{"formula": "monoclinic PbTa2O6", "sg": "C2/m", "xc": "PBEsol", "mean electron effective mass [m_e]": 0.95}
{"formula": "monoclinic ZrPt2S4Se2", "sg": "Cm", "xc": "SCAN", "remark": "doubtful: the cells may differ in a second way, such as a distortion that only some of them made, so their differences needn't come from the stated change", "mean electron effective mass [m_e]": 0.78}
{"formula": "tetragonal MgCdGe2As4", "sg": "I-4", "xc": "PBEsol", "remark": "doubtful: the gap is so narrow that the bands may be inverted", "mean electron effective mass [m_e]": 0.03}
{"formula": "rhombohedral Li2MgHgF6", "sg": "R3", "xc": "r²SCAN+SOC", "mean electron effective mass [m_e]": 0.64}
{"formula": "trigonal Ga3Al3P2As4", "sg": "P3m1", "xc": "optPBE-vdW", "mean electron effective mass [m_e]": 0.10}
{"formula": "monoclinic Mg2CdZnSe2S2", "sg": "Cm", "xc": "PBEsol", "mean electron effective mass [m_e]": 0.17}
{"formula": "tetragonal MgAg2GeS4", "sg": "P-42m", "xc": "r2SCAN", "mean electron effective mass [m_e]": 0.31}
{"formula": "tetragonal Hg2SSe", "sg": "I-42d", "xc": "AK13", "remark": "doubtful: the gap is so narrow that the bands may be inverted", "mean electron effective mass [m_e]": 0.03}
{"formula": "trigonal La4Lu2O9", "sg": "P-3m1", "xc": "PBEsol", "remark": "doubtful", "mean electron effective mass [m_e]": 1.41}
{"formula": "rhombohedral PbHg3ZnS5", "sg": "R3m", "xc": "r2SCAN", "mean electron effective mass [m_e]": 0.10}
{"formula": "monoclinic CsAg2TlCl4", "sg": "P2/m", "xc": "AK13", "remark": "doubtful", "mean electron effective mass [m_e]": 0.67}
{"formula": "Cd4S2SeTe", "sg": "R3m", "xc": "HSE06", "mean electron effective mass [m_e]": 0.13}
{"formula": "trigonal Ba3Se2Te", "sg": "P-3m1", "xc": "LDA", "mean electron effective mass [m_e]": 0.35}
{"formula": "trigonal NaMgCuF6", "sg": "P312", "xc": "vdW-DF-C09", "remark": "doubtful", "mean electron effective mass [m_e]": 5.09}
{"formula": "Ca4ClF3At4", "sg": "I-42m", "xc": "r²SCAN+D3(BJ)-ATM", "mean electron effective mass [m_e]": 0.28}
{"formula": "rhombohedral K3Sc2AlSb3H3", "sg": "R3", "xc": "HSE06", "mean electron effective mass [m_e]": 0.97}